| Formula | System | Theory | Remark | Result |
|---|---|---|---|---|
| CoSi2 thermal ALD with alternating CoH(PF3)4 and SiH3Cl pulses, CoH(PF3)4 first, on Si-terminated CoSi2(111) | doses: 10 Pa for 2 s then 100 Pa for 10 s, with 5 s purges | a mean-field microkinetic model on RPBE//rev-vdW-DF2 (worse than guessing on published processes) | this model missed its lab check; growth from the precursor alone may be false; some by-products' volatility is assumed; no growth of CoSi2; that may be false, as this functional puts deposition too far uphill | net areal density of Co atoms added per cycle at 100 °C 0.00 atoms/nm²; net areal density of Si atoms added per cycle at 100 °C 0.00 atoms/nm²; net areal density of Co atoms added per cycle at 200 °C 0.00 atoms/nm²; net areal density of Si atoms added per cycle at 200 °C 0.00 atoms/nm²; net areal density of Co atoms added per cycle at 400 °C 0.00 atoms/nm²; net areal density of Si atoms added per cycle at 400 °C 0.00 atoms/nm² |
| thermal ALD cycle CoCl2/purge/1,3-cyclohexadiene/purge for Co growth on Co(0001) | doses: 10 Pa for 2 s then 100 Pa for 10 s, with 5 s purges, chd: 1,3-cyclohexadiene | a mean-field microkinetic model on optB88-vdW//rev-vdW-DF2 (worse than guessing on published processes) | this model missed its lab check; growth may be false or begin too cold, as the functionals may put it too far downhill; saturation is unsure, as dense layers rebuild the surface; no growth of Co, with solid C favoured; a gap in growth may be false, as a full layer can jam in the model | net areal density of Co atoms added per cycle at 400 °C 0.00 atoms/nm² |